DFT results

bare Ir(111), Cl atom (in Cl3W; bonded to W) of the adsorbed product of the step WCl4* → WCl3* + Cl* (earlier: WCl5 dissociates at its bond to Cl), coverage 0.98 per nm² by r2SCAN ΔSCF on r2SCAN+rVV10 geometries (remark: not checked against measurements; the product may have lower forms) => Cl 2p3/2 BE shift, initial-state part (adsorbate-free surface WF added, reference: Cl bonded to H in gas-phase HCl) -0.39 eV